In2GaTe2Se (No. 156), Ga-site Zn, site fraction 1/4 by PBEsol => average DOS within approximately ±0.4 eV of the Fermi level 0.378 states/eV per atom
ordered Cd0.25Zn0.75O(0 1 0) (No. 8), 6.6-Å-thick slab by PBE => ionization potential 6.00 eV
Ta2Nb2CN3(0 1 0) (No. 12), 4.5-Å-thick slab by PBEsol => average nearest-neighbor distance ⟨d_NN⟩ 2.024 Å, slab thickness between the outermost nuclei 2.947 Å, minimum nearest-neighbour distance 1.980 Å
WSSe, Cr substituting for W in a sheet, 25% Cr by HSEsol (remark: doubtful) => calculated largest E_g near the Fermi energy 1.656 eV, calculated highest occupied to lowest unoccupied eigenvalue gap 1.656 eV